ordered Hg₀.₅Zn₀.₅Se₀.₅Te₀.₅ (R3m), -3% (101̄0) biaxial strain by r2SCAN meta-GGA → lowest optical phonon at the zone centre (negative if imaginary) 17.47 cm⁻¹
C5SnN8 (I-4), at 6 GPa by DFT (PBEsol) → volume 8.4 Å³/atom